A (10-10) film of Y3PdAl3Si2 (about 12 Å thick (on the ordered crystal's own axes), with Gd for the outermost Y) was studied in HSE06, where its calculated band gap equals 0.00 eV.
A (0 0 1) slab of YNiZn3 (No. 11) (t_film = 13.0 Å) was studied in HISS (remark: doubtful: it includes the strain energy of another functional's geometry), where its surface energy equals 1.23 J/m2.